Calculated properties

r2SCAN meta-GGA gives the coincidence interface of Rh(111) with TiN(001) (16:11 heterointerface supercell, azimuthal angle 4.3°, misfit strain of 2.4% and -0.8% accommodated in TiN) (remark: an idealized interface) a closest Rh-N contact distance between the two sides of the interface of 2.12 Å and a closest Rh-Ti contact distance between the two sides of the interface of 2.45 Å.